DFT results

Cl/In₀.₅Ga₀.₅As(110) with 12.3 Cl atoms nm⁻² adsorbed on the originally clean surface, lateral cell area of 1.46 nm² by r²SCAN+rVV10 (remark: a rebuilt layer, which a real surface needn't reach; from a provisional projection; the alloy is an ordered stand-in) -> mean Cl-In ICOHP (added Cl bonded to 1 In) -5.16 eV, mean Cl-In bond order ICOBI (added Cl bonded to 1 In) 0.76